With r2SCAN ΔSCF on r2SCAN+rVV10 geometries, we obtain for a surface Zr atom (bonded to 6 O, and to O of the adsorbate; 1.3 Å below the adsorbate-free surface's top heavy atom) beside the adsorbed product of the step O-Hf(NEtMe)3* + H2O → O-Hf(NEtMe)2(OH)* + HNEtMe (earlier: Hf(NEtMe)4 binds at O-H and loses NEtMe as HNEtMe) on OH-terminated m-ZrO2(-111) (4.5 bridging OH nm⁻²) (at a coverage of 0.75/nm²) (remark: its lab check passed, but had no case like this; the product may have lower forms; less sure for a transition metal in a compound) an initial-state part of the Zr 3d5/2 shift (relative to the substrate's own line) of 0.19 eV.